Simulation summary

fcc nickel, substitutional silver atom, 1 in 27 | PBE | DOS within ~0.4 eV of E_F 1.523 states/eV per atom | spin polarisation near the Fermi level -71.77 % | total magnetic moment per cell 16.99 Bohr magnetons | maximum site-projected spin moment 0.713 Bohr magnetons